| Formula | System | Method | Remark | Quadrupole coupling C_Q of ¹⁷O [MHz] | Field-gradient asymmetry η |
|---|---|---|---|---|---|
| InGaZnO4 in a low-density amorphous state at 4.75 g/cm³ | O atom (bonded to 2 In and 1 Ga; 3.69 Å from the defect) at interstitial H (charge +1; as a hydroxyl; nearest metals In at 2.6 Å, In at 2.6 Å, Zn at 3.7 Å, Zn at 3.7 Å and Zn at 3.8 Å) | r2SCAN meta-GGA | such values missed their lab check; a learned potential made the glass | 5.98 | 0.62 |